Simulation summary

Within PBE0, a pair made of substitutional Zr on the La site and a vacancy on the La sublattice in hexagonal La2O3 (No. 164) is found to have a charge-state transition level (2-/3-) referenced to the VBM of 5.46 eV.

The (111) surface of YbSe2 (ytterbium selenide) (No. 129) (terminated by Yb over Se) was studied in r2SCAN, where its scalar surface stress ½ Tr f (positive if tensile) equals 0.7 N/m.

Within r2SCAN with HSE06 band edges, substitutional F on the O site in BaZn2O3 (barium zinc oxide) (No. 71) (2c site (0.5, 0.5, 0), most favorable growth conditions for this defect) is found to have a formation energy in the +1 charge state with the Fermi level at the valence band maximum of -1.22 eV and a formation energy in the 0 charge state with the Fermi level at the valence band maximum of 1.93 eV.

A Ga interstitial in chalcopyrite CuGaS2 was studied in r2SCAN with HSE06 band edges, where its unpaired-electron count n_unp at a net charge of +2 equals 1, its unpaired-electron count n_unp at a net charge of +1 equals 0.00 and its unpaired-electron count n_unp at a net charge of -1 equals 0.00.

Within r2SCAN with HSE06 band edges, substitutional Nb on the Zr site in zircon (ZrSiO4) is found to have a charge-state transition level (0/1-) referenced to the VBM of 6.13 eV and a charge-state transition level (0/1-) under the CBM of 0.31 eV.

Within r2SCAN, CaTi2O5 (calcium titanium oxide) (No. 55) is found to have a ΔHf of -3.41 eV atom⁻¹.

Within CCSD(T) embedded in RPA+, migration of the S interstitial in zincblende ZnSe (q=0) (remark: The program warned of embedding_orbital_count_uncertain; this method missed its lab check) is found to have a ΔEm for three-dimensional migration of 0.34 eV.

Within HSE06, a vacancy on the Ag sublattice in AgZn3InS5 (silver zinc indium sulfide) (No. 1) (crystallographic site 1a located at 0, 0, 0) (remark: further charges may be stable) is found to have a charge-state transition level (0/1-) referenced to the VBM of 0.12 eV and a charge-state transition level (0/1-) under the CBM of 2.29 eV.

Within r2SCAN with HSE06 band edges, O vacancy in BaTi5O11 (P21/c) (site 4e at 0.48 0.24 0.24, in the growth that favours it most) (remark: further charges may be stable) is found to have a defect formation enthalpy with the Fermi energy at midgap of -1.18 eV.

The Cu_Ni + Ni_Cu antisite pair in Ni-Cu compound NiCu7 (No. 225) (charge: 0) was studied in r2SCAN, where its energy cost of swapping two nearby atoms equals 0.05 eV.

Within r2SCAN+rVV10 with HSE06 band edges, substitutional Ba on the Cs site in vacancy-ordered double perovskite Cs2TeI6 (chemical potential limit: equilibrium with host decomposition phases) (remark: further charges may be stable) is found to have a defect formation enthalpy with the Fermi energy at midgap of 0.79 eV.

Within r2SCAN with HSE06 band edges, interstitial O in (H3O)LiSO4 (Pna21) is found to have a charge-state transition level (2+/1+) referenced to the VBM of 0.26 eV, a charge-state transition level (2+/1+) under the CBM of 7.43 eV, a charge-state transition level (1+/0) referenced to the VBM of 1.95 eV, a charge-state transition level (1+/0) under the CBM of 5.74 eV, a charge-state transition level (0/1-) referenced to the VBM of 2.19 eV and a charge-state transition level (0/1-) under the CBM of 5.50 eV.